Calculated properties

r2SCAN on HSE06 geometries run on tetragonal SrTiO3 (space group I4/mcm), Ag-on-Ti substitution, charge -1, spin 1, about C1 symmetry, nucleus: Ti with 6 O at 1.88 to 2.04 Å, 3.94 Å from the atom with the most spin (remark: not checked against measurements; some of the distortion may be the host's own) finished: quadrupole coupling constant eQV_zz/h for titanium-47 = -19.3 MHz
r2SCAN ΔSCF on r2SCAN+rVV10 geometries run on TaN(100) (cubic, clean, distorted), C atom (bonded to 2 H and 2 C) of intact adsorbed EtCOOH, coverage 0.65 per nm² (remark: not checked against measurements; the thin slab distorts; the surface is metastable, as it has a lower form; the slab is probably too thin, so it may be 0.4 eV off; at best metastable, as a reacted form is lower) finished: initial-state part of the C 1s shift (relative to C bonded to 2 H and 2 C in gaseous EtCOOH, after adding the adsorbate-free surface's work function) = 0.04 eV
ωB97M-V/SMD//B3LYP-D4 run on aqueous cleavage of the Si-O bond of Si-OH at a corner of the cube Si8O12, whose other corners bear H (a cluster model of SiO2) by acid hydrolysis with H3O⁺, 3 further explicit waters, etchant at 1 mol/L, associative path (remark: this method missed its lab check; the change with temperature is unreliable; probably too high, as the hydronium must stay beside the bond) finished: effective activation Gibbs energy at 80 °C (maximum rise above the lowest preceding minimum, reactants included) = 102.6 kJ mol⁻¹, log10 of the reaction rate per bond in 1/s from the Eyring equation at 80 °C with 1 M etchant = -2.3, effective activation Gibbs energy at 160 °C (maximum rise above the lowest preceding minimum, reactants included) = 118.3 kJ mol⁻¹, log10 of the reaction rate per bond in 1/s from the Eyring equation at 160 °C with 1 M etchant = -1.3
HSE06 + transition-state theory with r2SCAN prefactors run on interstitial H in amorphous In-Ga oxide (In:Ga = 1:2), mean over sites (remark: a learned potential made the glass; not checked against measurements; in r2SCAN it would probably ionise first at some sites; leaves out hops that are too fast for the theory, which lowers the mean) finished: log10(rate/s⁻¹) at T = 100 °C, metal-bound H hopping to another metal by the lowest-barrier path, charge -1 = 0.8
B3LYP-D4/C-PCM run on first intermediate in the aqueous cleavage of the Si-Si bond of SiF3-SiH3 (a cluster model of silicon) by OH⁻ with N(CH3)4⁺, 3 further explicit waters, etchant at 1 mol/L, its parts already together, associative path; at this point: adduct finished: Si-Si bond distance (bond to the leaving group) = 2.354 angstrom, Si–O bond distance (new bond) = 1.668 angstrom, ∠(new ligand–central atom–leaving group) = 126 deg
LAK ΔSCF on r2SCAN geometries run on a-InGaO (In:Ga = 1:1), In atom (neighbours O at 2.08, 2.12, 2.16, 2.19 and 2.23 Å; nearest metal In at 3.23 Å; 3.54 Å from the defect) at an O vacancy (charge +2; the missing O was bonded to 3 In and 1 Ga; nearest metals In at 2.0 Å, In at 2.1 Å, Ga at 2.3 Å, In at 2.5 Å and Ga at 3.3 Å) (remark: not checked against measurements; a learned potential made the glass; without the cell's charged background, about 0.2 eV higher per unit of positive charge) finished: ΔBE(In 3d) relative to the In mean in the defect-free film = 0.56 eV
r2SCAN on HSE06 geometries run on monoclinic Ga2O3, C interstitial, charge +1, spin 1/2, about C1 symmetry, nucleus: O with 1 C at 1.40 Å and 2 Ga at 1.93 to 2.10 Å, 1.4 Å from the atom with the most spin (remark: this charge is never the stable one) finished: Voronoi spin population of the atom = 0.077 electrons
r2SCAN+rVV10 with HSE06 band edges run on Mg3CdTe4 (space group P-43m), Sn on Te's site, an ordered alloy (remark: spin-orbit coupling matters here, and is left out; an unsure finite-size correction; the host's gap may be too narrow) finished: E(4+/2+) - E_VBM = 0.40 eV, E_CBM - E(4+/2+) = 2.35 eV
PBEsol on r2SCAN geometries run on V2N (space group P-31m), vacancy-assisted Re migration, on V's site, paired with a vacancy of V (remark: not checked against measurements) finished: solute–vacancy binding enthalpy at 0 K (positive when the pair is bound) = 0.43 eV
optB88-vdW//rev-vdW-DF2 run on OH adsorbed on Mo(110) already carrying 5.3 I adatoms per square nanometre, 1.12 nm² cell (remark: the same calculation in rev-vdW-DF2 missed its lab check on clean surfaces; the layer rearranges into a higher form than its reference, and a lower one may exist) finished: formation energy w.r.t. H2O(g) + H2(g) = -1.02 eV, ΔE_ads relative to the clean surface (positive = weaker adsorption) = 0.44 eV
r2SCAN+rVV10 with HSE06 band edges run on MgZnSe2 (space group P-4m2), Ag on Mg's site, an ordered alloy, in the growth that favours it most, with chemical potentials relative to the elements of -0.15 eV for Ag and -2.88 eV for Mg (remark: not checked against measurements) finished: defect formation energy ΔH_D,q (q = -1, E_F = E_V) = 1.86 eV, formation energy (E_F = E_g/2) = 0.39 eV
r2SCAN+rVV10 run on WSSe/WSSe bilayer (AbA BcB, bottom layer S-W-Se, top layer Se-W-S, both read upward), under a vertical pressure of 1 GPa, sites lettered from the bottom, anions in capitals (remark: not checked against measurements) finished: areal density of electrons transferred from the bottom to the top layer = 1.43 ×10¹² cm⁻²
r2SCAN+rVV10 run on single Nb adatom on clean MgO(100) (remark: this method missed its lab check on metal adatoms) finished: adatom binding energy relative to the free atom (negative = bound) = -1.660 eV
LDA run on polar orthorhombic (Pca21) ZrO2 with Y on 6.25% of the cation sites and H on 3.12% of the anion sites, stress-free, one quasi-random Zr30Y2O62H2 cell, uniform polarization reversal with oxygen crossing the cation planes, through Pbcm (remark: the same calculation in r2SCAN+rVV10 missed its lab check; real films switch at far lower fields) finished: forward intrinsic coercive field (maximum-slope estimate from the switching path) = 13.9 MV/cm, intrinsic coercive field from the maximum slope of the switching path, backward = 13.9 MV/cm
r2SCAN with HSE06 band edges run on normal spinel MgAl2O4, Pd interstitial (remark: a further charge may be stable; a lower state may be missing) finished: lowest stable charge state q = -2 e
r2SCAN+rVV10 on rescaled rev-vdW-DF2 geometries run on interstitial fluorine beneath the stepped Ir(211) surface, the most weakly bound atom of an adsorbed layer of 9.6 F atoms/nm² (7 per cell), with the others left on the surface, most stable site up to 2.15 Å deep (remark: the same calculation in rev-vdW-DF2 missed its lab check on pure metals; metastable, as a structure with a displaced host atom lies over 1 eV lower) finished: energy with respect to surface-adsorbed F = 5.25 eV
RPBE on r2SCAN geometries run on HfN (space group Fm-3m), vacancy-assisted Sc migration, on Hf's site, paired with a vacancy of Hf, rich limits set by the pure elements or spontaneous vacancies, ignoring other compounds (remark: the same calculation in r2SCAN missed its lab check; diffusion in real samples may be far faster) finished: activation energy of diffusion with equilibrium vacancies, Hf-rich = 5.13 eV, activation energy of diffusion with equilibrium vacancies, N-rich = 4.36 eV
HSE06 (relaxed in HSE06) run on Cl interstitial defect in amorphous InGaZnO4, at a site where it rests at charge -1 as a chloride ion, with Cl bonded to Ga at 2.47 Å, In at 2.67 Å, Zn at 2.76 Å, In at 2.97 Å, Fermi level at the conduction band minimum, against ½Cl2 (remark: a learned potential made the glass; not checked against measurements; one site in one model) finished: E^f (q = -1) = -0.85 eV
harmonic transition-state theory on RPBE//rev-vdW-DF2 run on reaction Ti(N(CH3)2)2(NH2)(Cp)* → Ti(HN(CH3)2)(N(CH3)2)Cp(NH)* on N/Ti-terminated TiN(100) (remark: further bonds break past the saddle) finished: base-10 logarithm of the forward reaction rate constant in s⁻¹ at 200 °C = -0.4, base-10 logarithm of the forward reaction rate constant in s⁻¹ at 300 °C = 1.9, base-10 logarithm of the forward reaction rate constant in s⁻¹ at 400 °C = 3.4, base-10 logarithm of the reverse reaction rate constant in s⁻¹ at 300 °C = 2.5
HSE06 run on wurtzite GaN (space group P63mc), P on N's site next to a vacancy of Ga, net spin 1 μB at charge 0 and 0 μB at charge -1 (remark: the same atoms are lower as another defect; it has rearranged away from the named sites; one charge would lose its carrier to a band; such energies were too low in their lab check) finished: vertical electron photoionization energy of the defect in charge state -1 = 1.99 eV, vertical transition energy for radiative hole capture, initial charge state -1 = 1.22 eV
HSE06 ΔSCF on r2SCAN+rVV10 geometries run on bare monoclinic-phase HfO2 (-111) substrate, C atom (bonded to 3 H and N, and to Hf of the surface) of intact adsorbed ZrCp(NMe2)3, coverage 0.76 per nm² (remark: not checked against measurements) finished: carbon 1s binding energy minus that of carbon bonded to 3 hydrogen atoms and one nitrogen atom in gaseous ZrCp(NMe2)3 = 0.20 eV
r2SCAN run on intact Hf–O bond close to the HfO2/InP(001) interface with In termination, 3.0 Å into the amorphous HfO2 from interface 1, the upper cation-terminated (001) face of InP against HfO2, total charge 0, reaction: Hf-O + H2 → Hf-H + H-O (remark: one path at one site in one model; the bonds that change differ from those named; not checked against measurements) finished: initial-state energy relative to the isolated neutral site and gas-phase H2 = 0.37 eV, transition-state energy relative to the isolated neutral site and gas-phase H2 = 0.88 eV, final-state energy, E_FS, with the bare neutral site and H2 in the gas phase as the energy zero = 0.44 eV
harmonic transition-state theory on r2SCAN+rVV10//rev-vdW-DF2 run on reaction Zr(CH3)(Cp)* → Zr(Cp)* + CH3* on Al-terminated D023-ZrAl3(110) (remark: the same calculation in rev-vdW-DF2 missed its lab check on barriers) finished: base-10 logarithm of the forward reaction rate constant in s⁻¹ at 200 °C = 7.3, base-10 logarithm of the forward reaction rate constant in s⁻¹ at 300 °C = 8.4, base-10 logarithm of the forward reaction rate constant in s⁻¹ at 400 °C = 9.2, log10 k_b (s⁻¹ per site, unit coverages) at 300 °C = 7.2
r2SCAN+rVV10 run on Sb_6 on clean RuAl(110), lowest form found, unreacted with the surface (remark: this method missed its lab check; the program warned about an electronic state; the slab's magnetism may be an artefact) finished: energy gain per atom on clustering of isolated adatoms (positive if clustering is favourable) = 0.05 eV, binding energy of one atom to the rest of the adsorbed cluster, relative to an isolated adatom (positive if bound) = -0.01 eV, per-atom atomisation energy of the adsorbed cluster into gas-phase atoms, leaving the clean slab = 4.39 eV, energy to split into supported clusters of 4 and 2 atoms = 0.18 eV, energy to split into supported clusters of 3 and 3 atoms = 0.28 eV
r2SCAN on HSE06 geometries run on cubic GaP, vacancy–O defect pair (v_Ga–O_P), charge -1, spin 1/2, about C1 symmetry, nucleus: P with 4 Ga at 2.36 to 2.41 Å, 3.97 Å from the atom with the most spin (remark: the isotropic part lacks core polarization) finished: isotropic ³¹P hyperfine coupling constant = 44.9 MHz, b(³¹P) (A∥ = a + 2b) = 16.0 MHz
ωB97X-D3(BJ) run on gaseous PdH(hfac)⁺, doublet, rearranged, cation of: (hexafluoroacetylacetonato)hydridopalladium finished: zero-point energy correction = 2.164 eV
r2SCAN+rVV10 run on Nb(110) with a terrace F density of 0.8 per nm², etch step *NbF4 + *F → NbF5(g) (the Nb is an adatom, and takes F from the terrace), 1.23 nm² cell finished: Bader charge on the reacting Nb atom in the transition state = 1.45 e
r2SCAN run on zinc-blende InP, Si–Mg defect pair (Si_In–Mg_In), charge 0, Cs symmetry, local vibrational mode: the 12th highest of 12 found about its light atoms, in a phonon gap (remark: its lab check passed, but had no case like this; further local modes may be missing) finished: harmonic vibrational frequency shift on substituting ³⁰Si for the defect's ²⁸Si = -0.6 cm^-1, change in harmonic vibrational wavenumber when magnesium-26 replaces magnesium-24 in the defect center = -2.3 cm^-1
r2SCAN+rVV10 run on short-circuited VN(001)/PbTiO3(001)/VN(001) heterostructure with PbTiO3 in the tetragonal P4mm phase, 16 cation planes thick, ending in TiO2 below and PbO above, rock-salt VN strained to fit the film, abrupt single-domain model, polarized toward the top interface (remark: the same calculation in HSE06 missed its lab check; the electrode is strained by up to 5.3%; sensitive to spin; carriers spilled into the film in r2SCAN+rVV10, so barriers and fields reflect a pinned band edge, not the interface; electrons in the film probably pin an interface's barrier) finished: n-type SBH (polarization away from the interface) = 0.04 eV, E_C − E_F at the interface that the polarisation points towards = -0.11 eV, p-type SBH (polarization away from the interface) = 1.99 eV, Schottky barrier for holes Φ_Bp (P toward the contact) = 2.15 eV
r2SCAN run on Ho-doped tetragonal (P42/nmc) HfO2 with Ho on 12.5% of cation sites and compensating vacancies on 3.12% of O sites, stress-free, one quasi-random Hf28Ho4O62 cell (remark: not checked against measurements; the tetragonal cell is distorted, and is tetragonal only on average; the cell is held, and may deform if free) finished: orientationally averaged ε_∞ = 4.63
harmonic transition-state theory on r2SCAN+rVV10//rev-vdW-DF2 run on dissociation of adsorbed HCOOH into COOH* and H* on Ru(0001) bearing 1.3 2,3-dimethyl-1,3-butadiene per nm², 1.59 nm² cell, dmbd: 2,3-dimethylbutadiene (remark: the same calculation in rev-vdW-DF2 missed its lab check on clean surfaces' barriers) finished: base-10 logarithm of the forward reaction rate constant in s⁻¹ at 200 °C = 12.2, base-10 logarithm of the forward reaction rate constant in s⁻¹ at 300 °C = 12.3, base-10 logarithm of the forward reaction rate constant in s⁻¹ at 400 °C = 12.3, log10 k_b (s⁻¹ per site, unit coverages) at 300 °C = 2.3
ωB97M-V/SMD//B3LYP-D4 run on the aqueous cleavage of the Si-N bond of Si(NH2)2(OH)-NHSiH3 (a cluster model of silicon nitride) by H3PO4, 6 further explicit waters, etchant at 1 mol/L, associative path (remark: this method missed its lab check) finished: product complex (PC) electronic energy relative to infinitely separated reactants = -181.5 kJ mol⁻¹